[PBE+D3(BJ)] TaVO5 in P2_1/m, shear strain of +3.6% between the [100] and [010] directions (remark: doubtful: the cells may differ in a second way, such as a distortion that only some of them made, so their differences needn't come from the stated change): mean distance to the nearest neighbour = 1.784 Å, longest distance from O to its first shell of neighbours = 2.120 Å
[PW91] CaCu5-type LaNi5 in P6/mmm, under biaxial strain of -1.6% in the (0001) plane: density of states within about 0.2 eV of the Fermi level = 0.926 states/eV per atom, spin polarisation near the Fermi level = -33.73 %, largest spin moment on one atom = 0.328 μB